First-principles data

At the PBEsol on rescaled r2SCAN geometries level, a pair of carbon interstitials in RuAl (Pm-3m) (CsCl prototype, 108-site supercell, pair distance 1.51 Å, 3 common host neighbours, both C coordinated by 2 Al and 4 Ru) (remark: not checked against measurements) shows a binding energy (positive for attraction) of -0.336 eV.
According to B3LYP-D4/C-PCM, the first intermediate in the aqueous cleavage of the Si-N bond of SiF3-N(SiH3)2 (a cluster model of silicon nitride) by F⁻ (2 further explicit waters, etchant at 1 mol/L, associative path; at this point: adduct) has a distance between the central Si and the leaving N of 1.734 Å.
At the HISS level, Ga_i near the a-HfO2/a-In3GaZn2O8 interface (0.6 Å into the amorphous In3GaZn2O8 from interface 2, bonded to 6 O at charge +3, Fermi level at the VBM of amorphous In3GaZn2O8, against α-Ga) (remark: one site in one model; includes a wider rearrangement of the stack; not converged with the cell's size; a hybrid's energy for a metal is a doubtful reference; not checked against measurements) shows an E^f (q = +3) of -9.79 eV.
At the PBE0-D4//rev-vdW-DF2 level, solid La(C9H19N2)(C5Me5)2 (C9H19N2 has SMILES CCC(=NC(C)C)[N-]C(C)C) (molecular crystal, SG P21/c, 4 f.u./primitive cell, hypothetical packing modeled on the Y analog) (remark: the same calculation in rev-vdW-DF2 missed its lab check on differences between like compounds) shows a static sublimation energy without vibrational contributions of 122.2 kJ/mol, a latent heat of sublimation at 298 K, estimated by subtracting 2RT from the static energy of 117.2 kJ/mol and a D4 vdW part of the vibrationless sublimation energy of 147.4 kJ/mol.
At the optB88-vdW//rev-vdW-DF2 level, the elementary step SiHF2* → SiHF* + F* at the Co/Si-terminated (110) surface of CoSi2 (remark: the same calculation in rev-vdW-DF2 missed its lab check) shows a reaction barrier measured from the adsorbed reactant of 0.62 eV.
At the r²SCAN level, an O atom (bonded to 4 Zn; 3.43 Å from the defect) at an O vacancy (charge 0; the missing O was bonded to 4 Zn; nearest metals Zn at 1.7 Å, Zn at 1.8 Å, Zn at 1.9 Å, Zn at 2.1 Å and Zn at 3.2 Å) in amorphous In-Zn oxide (In:Zn = 1:5) (remark: such values missed their lab check; a learned potential made the glass; it may ionize in a larger cell; the sign means little, as η is near 1) shows a nuclear quadrupole coupling constant C_Q of ¹⁷O of -1.61 MHz and an EFG tensor asymmetry of 0.94.
According to DD-r2SCAN, a vacant tungsten site in 2H-WSe2 (P63/mmc) (total magnetic moment 3 μB for q = -1 and 2 μB for q = -2) (remark: the spin is unsure; an unsure charge correction) has a total mass-weighted distortion ΔQ (-1/-2) of 3.84 amu^½ Å and a largest single-atom relaxation between charge states -1 and -2 of 0.18 Å.
At the HSE level, a V_N carrying 2 extra H atoms near the Si3N4 interface with the polar faces of Al0.25Ga0.75N (1.2 Å into amorphous Si3N4 from interface 1 (metal-polar Al0.25Ga0.75N(0001)/Si3N4)) (remark: one site in one model) shows a net spin magnetic moment in charge state 0 of 1 μB and a max. Hirshfeld spin per atom (Ga, q = 0) of 0.35 μB.
At the optB88-vdW on rev-vdW-DF2 geometries level, an ordered monolayer of the carboxylic acid C9H18O2 (R-COOH → RCOO* + ½ H2, R = octyl) on bare Nb(110) surface (remark: not checked against measurements; a small difference, which magnifies errors; at one density or more, a carboxylate has bent over, and binds through its carbon too) shows a ΔE_rxn per additional molecule for a coverage change from 3.72 to 4.34 nm⁻² (exothermic if negative) of -3.5 eV and a ΔE_rxn per additional molecule for a coverage change from 4.34 to 5.21 nm⁻² (exothermic if negative) of -3.0 eV.
At the HSE06 on r2SCAN geometries level, Sn-substituted GaAs (F-43m, As-site dopant fraction 6.25%, dopant concentration 1.4×10²¹ cm⁻³) (periodic dopants in charge state q = 0, undoped lattice parameters from r2SCAN, w/o SOC) (remark: not checked against measurements) shows a shift of the lowest VBM sublevel (doped − undoped) of -0.732 eV, a Bloch spectral weight of the lowest level of the split VBM of 17 %, a doping-induced shift of the second-lowest sublevel of the split valence band edge of 0.365 eV and a spectral weight of the second-lowest VBM-derived level of 81 %.
According to RPBE//r2SCAN+rVV10, the etch step *Ga + *OH + HCl(g) → *Ga-Cl + H2O(g) (HCl turning OH into H2O; once the site has reacted with 1 HCl) on β-Ga2O3(010) (clean surface) (in-plane cell area of 1.37 nm²) (remark: not checked against measurements; includes a rearrangement after desorption; the surface is metastable, as it has a lower form) has a desorption energy of the gas-phase product of 0.71 eV.
According to r²SCAN, the nitrogen interstitial in Au (Fm-3m) (NH3/H2 atmosphere at 1 bar per gas, in the absence of compound formation) (remark: this method missed its lab check on heats of solution) has a log10 of the equilibrium concentration of dissolved N in atoms per host atom at 100 °C of -59.5, a log10 of the equilibrium concentration of dissolved N in atoms per host atom at 400 °C of -32.3 and a log10 of the equilibrium concentration of dissolved N in atoms per host atom at 800 °C of -19.4.
At the ωB97M-V//r2SCAN+rVV10 level, the reaction Zr* + 4 F* + 3 NH3(g) → ZrF(NH2)3(g) + 3 HF(g) at the added Zr atom (originally bonded to 6 F) on β-ZrF4(100) carrying one extra ZrF4 formula unit (cell area 1.54 nm²) (remark: r2SCAN+rVV10 missed its lab check on which materials etch) shows an energy change of the overall reaction per etched atom of 5.79 eV.
At the r2SCAN+rVV10 level, the band of the C-H stretch of CH3 bonded to N (2 modes per cell) at the reacting site after the step SiMe3(NMe2) → SiMe3* + NMe2* on clean Cu(100) surface (simulation cell of 1.0 nm²) (remark: such values missed their lab check in r2SCAN+rVV10; the product may have lower forms) shows a lowest harmonic frequency in the band of 2963 cm⁻¹ and a maximum harmonic wavenumber among the band's modes of 2969 cm⁻¹.
At the r2SCAN ΔSCF on r2SCAN+rVV10 geometries level, a surface Hf atom (bonded to 6 O, and to Cl of the adsorbate; 1.5 Å below the adsorbate-free surface's top heavy atom; one of 2 alike) beside reacted SiMe2Cl2 (split into C2H6ClSi (on Hf and O) and Cl (on Hf)) on OH-terminated m-HfO2(-111) (terminal OH: 2.3 nm⁻², bridging OH: 2.3 nm⁻²) (adsorbed at a surface density of 0.76 × 10¹⁴ per cm²) (remark: its lab check passed, but had no case like this; its calibration, in a metal, may not carry over; other products may be lower; less sure for a transition metal in a compound) shows a Hf 4f7/2 core ionization energy (relative to the vacuum level of the surface with no adsorbate, calibrated using one experimental peak) of 21.42 eV.
At the r²SCAN level, CuAl2 (I4/mcm) (C16, tension ∥ [001], all other σij = 0) (remark: this method missed its lab check; the functionals may not fail in the same way) shows an ideal tensile strength (first maximum of the true stress) of 7.18 GPa and a σ_ideal/E of 0.042.
According to r2SCAN+rVV10, a zero-bias (short-circuit) FE-ZrO2(001) (Pca2_1) capacitor with two LaO-terminated LaNiO3(001) contacts (8 cation planes, electrodes of cubic perovskite LaNiO3 strained to the film lattice, abrupt interfaces and one polar domain, P referenced to centrosymmetric cubic fluorite) (remark: not checked against measurements; the electrode is strained by up to 5.7%; an electrode reconstructed) has an electric field across the film thickness (negative when opposing the polarisation) of -2.1 MV/cm.
According to r2SCAN+rVV10, one Cd atom on free-standing monolayer 1H-WSe2 with two neighbouring empty Se columns (remark: this method missed its lab check) has a binding strength at the deepest site, measured from the isolated atom (positive if bound) of 0.98 eV, a transition-state energy relative to the isolated atom, for passage through the sheet of 0.34 eV, a relative energy of the deepest site (zero: Cd atom in its bulk) of 0.35 eV, a transition-state energy of through-layer migration, bulk cadmium as reference of 1.67 eV, a lowest-energy-site energy with respect to an adatom on the pristine monolayer of -0.75 eV and an energy difference between the penetration transition state and an adatom on the pristine sheet, positive if the transition state is higher of 0.57 eV.
At the harmonic transition-state theory on r2SCAN+rVV10//rev-vdW-DF2 level, the reaction IrCp(CO)2* → IrCp(CO)* + CO* on Ir(111) precovered with 1.2 (Cp) per nm² (A = 1.61 nm²) (remark: the same calculation in rev-vdW-DF2 missed its lab check on clean surfaces' barriers; may be too fast, as any rise to the separated fragments isn't counted) shows a log10(reaction probability per collision from the gas) at 300 °C, site blocking by the layer ignored of 0.0.
According to rev-vdW-DF2, CH2CH* → CH2* + CH* on Si/Ti-terminated Ti5Si3(0001) (remark: this method missed its lab check; the program warned about an electronic state) has a reaction barrier measured from the adsorbed reactant of 1.04 eV.
At the HSE06 on r2SCAN geometries level, an O atom (bonded to 3 Zn; 3.77 Å from the defect) at interstitial H (charge -1; as H on metal; nearest metals Zn at 1.6 Å, Ga at 1.8 Å, Ga at 2.9 Å, Zn at 3.1 Å and Zn at 3.2 Å) in a-GaZnO (Ga:Zn = 2:1) (remark: such values missed their lab check; a learned potential made the glass; usually not the lowest form at this charge) shows a nuclear quadrupole coupling constant C_Q of ¹⁷O of 5.66 MHz.
According to r²SCAN, an O atom (neighbours Ga at 1.87 Å (which has 4 O), In at 2.15 Å (4 O), In at 2.21 Å (6 O), In at 2.54 Å (6 O); 3.45 Å from the defect) at an O vacancy holding one H (charge 0; as H on metal; the missing O was bonded to 1 In, 1 Ga and 2 Zn; nearest metals Ga at 1.8 Å, Zn at 1.9 Å, Zn at 2.2 Å, In at 2.4 Å and Zn at 3.4 Å) in non-crystalline InGaZnO4 formed by cooling at 270 kelvin per picosecond (remark: not checked against measurements; a learned potential made the glass; it may ionize in a larger cell; this form is never the stable one in HSE06) has an A_iso(¹⁷O) of -63.4 MHz, a ¹⁷O hyperfine tensor eigenvalue closest to zero of -55.3 MHz, a principal value of A(¹⁷O) with the second-largest magnitude of -55.6 MHz and a ¹⁷O hyperfine principal value (largest in magnitude) of -79.5 MHz.
At the TASK level, a Si dangling bond (backed by two Si and one O) with As in place of the Si near the interface of Al2O3 on Si(001) (0.6 Å into the Si from interface 2, the lower (001) face of Si against Al2O3) (remark: one site in one model; one charge is only metastable; the same calculation in HSE06 missed its lab check) shows a (0/-1) charge transition level above the Si VBM of -0.71 eV.
According to optB86b-vdW on r2SCAN geometries, substitutional beryllium on the molybdenum site in MoSi2 (I4/mmm) (remark: not checked against measurements; may not be converged with the cell's size) has a Be impurity formation energy, referenced to bulk Be and bulk Mo of 3.79 eV.
According to RPBE//r2SCAN+rVV10, the etch step *RuO2 + *F → RuO2F(g) (the Ru is an adatom, and takes F from the terrace) on Ru(0001) with its terrace covered by 4.0 F per nm² (cell area 1.01 nm²) (remark: not checked against measurements; a lower path may exist; a structure isn't fully relaxed; the products lie above the transition state; the saddle covers only part of the step) has an activation barrier of 0.42 eV.
According to r²SCAN, SiO2 (P41212) (low cristobalite, [100] uniaxial tensile loading, transverse and shear stresses relaxed) has an energy relative to the unstrained structure at 17.5% tensile strain of 116.7 meV atom⁻¹, an energy relative to the unstrained structure at 20% tensile strain of 162.9 meV atom⁻¹, an energy relative to the unstrained structure at 22.5% tensile strain of 216.8 meV atom⁻¹, an energy relative to the unstrained structure at 25% tensile strain of 278.1 meV atom⁻¹, an energy relative to the unstrained structure at 27.5% tensile strain of 346.3 meV atom⁻¹ and an energy relative to the unstrained structure at 30% tensile strain of 421.1 meV atom⁻¹.
According to LAK on r2SCAN geometries, a Ga atom (bonded to 4 O; 3.09 Å from the defect) at an O vacancy with one H 2.6 Å away (charge -1; as H on metal; the missing O was bonded to 3 In; the metals nearest to the vacant site are In at 1.5 Å, In at 2.0 Å, In at 2.3 Å, Ga at 3.1 Å and Zn at 3.2 Å) in amorphous In-Ga-Zn oxide (In:Ga:Zn = 2:3:1) (remark: such values missed their lab check; a learned potential made the glass; metals trap two of the electrons, and in HSE06 such forms are almost never as stable as charge +1) has a NQCC C_Q for Ga-71 of -14.2 MHz.
According to optB86b-vdW, a parallel bilayer of CdI2-type ZnBr2 on ZrSe2 midway between AbC AbC and AbC BcA stacking (stacking listed bottom to top, anions in uppercase, layers strained to a common in-plane lattice constant) (remark: not checked against measurements) has a potential step (top vacuum minus bottom vacuum) of 101.2 mV.
According to r2SCAN+rVV10, the band of the bend of NH bonded to three Al (the higher in wavenumber of 2 such; one mode per cell) at the reacting site after the step O-H* + HfCl4 → O-HfCl3* + HCl on AlN(10-10) with OH and H coadsorbed one per site on all first-layer Al and N atoms respectively (simulation cell of 0.9 nm²) (remark: not checked against measurements; the product may have lower forms) has an infrared intensity I⊥ (per cell, field perpendicular to the surface plane) of 0.0 km/mol.
At the r²SCAN level, diffusion of the pair of substitutional C and a vacancy on Si sites along the (110) twin boundary in MnP-type NiSi (remark: not checked against measurements) shows a migration activation energy Ea,m parallel to [001] of 1.47 eV, a migration activation energy Ea,m parallel to [1-10] of 1.47 eV, a lowest activation energy for migration along the boundary minus that in the bulk of 0.63 eV and a migration barrier in the easiest direction minus the bulk's, plus the segregation energy of -1.06 eV.
At the DD-PBE0 on HSE06 geometries level, substitutional technetium on the magnesium site in MgO (charge +2, spin 3/2, about Oh symmetry, nucleus: Tc with 6 O at 2.02 Å, part of the defect and with the most spin) shows a spin density integrated over the atom's Voronoi cell of 2.416 electrons.
At the r2SCAN+rVV10 level, a free-standing (011) film of 8 cation layers cut from polar orthorhombic (Pca21) ZrO2 (polar axis c, at -1.5% biaxial strain, bare) (remark: not checked against measurements; it may have no barrier to the lower form; only metastable) shows a relative polar displacement (film center/bulk, along P_bulk) of 56 %, a magnitude of the in-plane relative cation–anion displacement in the middle of the slab of 0.179 Å and a cation off-centring towards the positive face, measured relative to the anions at the film centre of 0.068 Å.